First-principles data

Crystal, Symmetry, Method, Remark, Heat of formation [eV/atom]
Au2AlGaS4, #23, PET-OMat-S+D3(BJ) (machine-learned potential), -, -0.63
HfZr2Zn3, #123, r2SCAN, -, -0.30
MgSc2Br6, C2/m, MACE-MPA-0 (machine-learned potential), doubtful: it includes the strain energy of another functional's geometry, -1.67
Sr3Zn6Al3Si2Ge, C2, PBEsol, -, -0.35
MgSc2Fe, #123, HSE06, doubtful: it includes the strain energy of another functional's geometry, 0.04
Cs4Cu3NiAs4, #1, HSE06, doubtful: it includes the strain energy of another functional's geometry, -0.34
Mg3S2Se, #8, PBEsol, -, -1.34
VRuIrGa, #216, MACE-MPA-0 (machine-learned potential), -, -0.45
Tl2Cu2HfS4, #12, LDA, doubtful: it includes the strain energy of another functional's geometry, -0.84
Co2Se3, R-3c, PBEsol, -, -0.35
YPtGa4, Cmcm, optB88-vdW, doubtful: it includes the strain energy of another functional's geometry, -0.62
BaPtSi3, I4mm, HSE06, doubtful: it includes the strain energy of another functional's geometry, -0.66